{"compound": "Cu5Ge2", "space_group": "Cmcm, no. 63", "system": "He interstitial defect (He_i)", "method": "DFT-r2SCAN", "change in total magnetization of the cell upon insertion of one He atom [Bohr magnetons]": 0.00}
{"compound": "Ni7AsP2", "space_group": "Cc, no. 9", "system": "He interstitial defect (He_i)", "method": "DFT-r2SCAN", "change in total magnetization of the cell upon insertion of one He atom [Bohr magnetons]": 0.00}
{"compound": "Ni7Ru", "space_group": "Fm-3m, no. 225", "system": "He interstitial defect (He_i)", "method": "DFT-r2SCAN", "change in total magnetization of the cell upon insertion of one He atom [Bohr magnetons]": 0.10}
{"compound": "Y3Zn2Al3", "space_group": "Cmcm, no. 63", "system": "He interstitial defect (He_i)", "method": "DFT-r2SCAN", "change in total magnetization of the cell upon insertion of one He atom [Bohr magnetons]": -0.55}
{"compound": "TaPd6In", "space_group": "P4/mmm", "system": "interstitial He", "method": "DFT-r2SCAN", "change in total magnetization of the cell upon insertion of one He atom [Bohr magnetons]": 0.00}
{"compound": "ScFeC2", "space_group": "P4/nmm, no. 129", "system": "He interstitial defect (He_i)", "method": "DFT-r2SCAN", "change in total magnetization of the cell upon insertion of one He atom [Bohr magnetons]": 0.69}
{"compound": "Hf2S3", "space_group": "C2/m, no. 12", "system": "He interstitial defect (He_i)", "method": "DFT-r2SCAN", "change in total magnetization of the cell upon insertion of one He atom [Bohr magnetons]": 0.00}
{"compound": "Y3Pd2Si3", "space_group": "Cmcm, no. 63", "system": "He interstitial defect (He_i)", "method": "DFT-r2SCAN", "change in total magnetization of the cell upon insertion of one He atom [Bohr magnetons]": 0.00}